{"formula": "ZrTaIr6", "sg": "P4/mmm", "xc": "HSE06", "density of states within about 0.2 eV of the Fermi level [states/eV per atom]": 0.327}
{"formula": "ordered Si0.5Sn0.5", "sg": "R-3m", "case": "+0.5% uniaxial strain parallel to [0001]", "xc": "HSE06", "density of states within about 0.2 eV of the Fermi level [states/eV per atom]": 0.116}
{"formula": "Pt2CoAl3", "sg": "P4/mmm", "case": "+1.5% axial strain along [110] at fixed cross-section", "xc": "PBEsol", "density of states within about 0.2 eV of the Fermi level [states/eV per atom]": 0.567, "energy relative to the unstrained cell [meV/atom]": 2.833, "uniaxial stress, positive in tension [GPa]": 4.290}
{"formula": "MoAl", "sg": "Cmmm", "xc": "WC+SOC", "density of states within about 0.2 eV of the Fermi level [states/eV per atom]": 0.581, "mean Fermi velocity [10⁵ m/s]": 6.489}